Simulation summary

- NbTiC<sub>2</sub> in Pmmn, #59: WC density of states within about 0.2 eV of the Fermi level 0.323 states/eV per atom
- CsRbLi<sub>2</sub>ZrSe<sub>4</sub> in P2, #3: HSE06 calculated smallest direct gap 3.440 eV
- La<sub>2</sub>YF<sub>3</sub>At<sub>6</sub> in Cm, #8: HISS (remark: doubtful: it includes the strain energy of another functional's geometry) energy of mixing from LaFAt2 and YFAt2 in the R3m structure 4.050 meV/atom
- Zr<sub>2</sub>S<sub>4</sub>Br<sub>3</sub>Cl in P1, #1: BEEF-vdW calculated smallest direct gap 1.576 eV
- CsVTe<sub>3</sub> in C222<sub>1</sub>, #20: HSE06 volume 35 Å³ per atom
- Zr3ScV4Ge4 in I4mm: r²SCAN density 6.671 g/cm³, mean distance to the nearest neighbour 2.646 Å, lattice constant a 5.268 Å, lattice constant c 14.58 Å, mean distance from the Sc site to its 5 nearest neighbours 2.781 Å
- Ca<sub>2</sub>Y<sub>2</sub>AgAuTe<sub>6</sub> in Amm2, #38, under biaxial strain of -1% in the (001) plane: PBEsol lowest optical phonon at the zone centre (negative if imaginary) 21.83 cm⁻¹
- indium in R-3m, #166: optPBE-vdW density of states within about 0.2 eV of the Fermi level 0.558 states/eV per atom